r²SCAN run on MgCuGa [Cmcm] finished: calculated band-gap energy = 0.00 eV
HSE run on schafarzikite-type ZnSb2O4 finished: calculated band-gap energy = 3.57 eV
r²SCAN run on LiAg2PO4 [I-4] finished: calculated band-gap energy = 1.55 eV
HSE run on Cs2NaTlF6 [Fm-3m, cubic] finished: calculated band-gap energy = 5.52 eV
GGA-PBE run on LaThTc4 [P-3m1] finished: calculated band-gap energy = 0.00 eV
r²SCAN run on Ba4O3Cl2 [P-3m1] finished: calculated band-gap energy = 1.78 eV
r²SCAN run on Nd2ZrC2Se [P63/mmc, hexagonal] (remark: 4f levels left out) finished: calculated band-gap energy = 0.00 eV
HSE06+D3 run on ScOBr [P4/nmm, tetragonal] finished: calculated band-gap energy = 3.56 eV
r2SCAN+rVV10 run on KPt3 [Pm-3m, cubic], spin polarization neglected finished: calculated band-gap energy = 0.00 eV
DD-r2SCANH with spin-orbit coupling run on ZnSO4 [Cmcm, orthorhombic] finished: calculated band-gap energy = 8.13 eV
r²SCAN run on TlYO3 [R-3, rhombohedral] finished: calculated band-gap energy = 2.01 eV
r²SCAN run on BaMg2Ag3 [I4/mmm, tetragonal] finished: calculated band-gap energy = 0.00 eV
HSE run on tetragonal BiOI [P4/nmm, tetragonal] finished: calculated band-gap energy = 2.33 eV [expt.: band gap = 1.89 eV]
GGA-PBE run on OsPt2B2 [P63/mmc, hexagonal] finished: calculated band-gap energy = 0.00 eV
DD-r2SCANH with spin-orbit coupling run on Li2RaBaH6 [P4/mmm, tetragonal] finished: calculated band-gap energy = 4.15 eV
HSE run on K2H2TeO5 [P-1, triclinic] finished: calculated band-gap energy = 4.54 eV
DD-r2SCANH with spin-orbit coupling run on Cs2ZnO2 [I4/mmm, tetragonal] finished: calculated band-gap energy = 5.04 eV
r²SCAN run on CuPtSbS2 [Cmc21, orthorhombic] finished: calculated band-gap energy = 0.00 eV
HSE run on CaHgO2 [R-3m, rhombohedral] finished: calculated band-gap energy = 3.84 eV
HSE run on BaNiTeO6 [P312, trigonal] finished: calculated band-gap energy = 3.19 eV
r²SCAN run on Na3YO2(OH)2 [R-3m] finished: calculated band-gap energy = 4.53 eV
GGA-PBE run on BaYGa2 [Pmmn, orthorhombic] finished: calculated band-gap energy = 0.00 eV
HSE run on CsPaO3 [C2/m, monoclinic] finished: calculated band-gap energy = 4.99 eV
r2SCAN+rVV10 run on Pt5Au [C2/m, monoclinic] finished: calculated band-gap energy = 0.00 eV
DD-RSH-CAM with spin-orbit coupling run on KI [P63/mmc, hexagonal] finished: calculated band-gap energy = 6.16 eV [expt.: KI (B1 (NaCl-type), Fm-3m): band gap = 6.2 eV]
r²SCAN run on Ni4PbSn [I4/mmm] finished: calculated band-gap energy = 0.00 eV
DD-RSH-CAM with spin-orbit coupling run on defect chalcopyrite HgAl2Se4 finished: calculated band-gap energy = 2.79 eV
HSE06+D3 run on RbLiO [P4/nmm, tetragonal] finished: calculated band-gap energy = 4.49 eV
r2SCAN+rVV10 run on La2O2Se [P-3m1, trigonal] finished: calculated band-gap energy = 2.71 eV
r2SCAN+rVV10 run on NaBaSrPt [P3m1] finished: calculated band-gap energy = 0.00 eV
r²SCAN run on CsLi2F3 [Cmc21, orthorhombic] finished: calculated band-gap energy = 8.07 eV
GW (G0W0@r2SCAN) run on Ac8(AsO3)7(AsO4) [P1], start: r²SCAN finished: calculated band-gap energy = 5.80 eV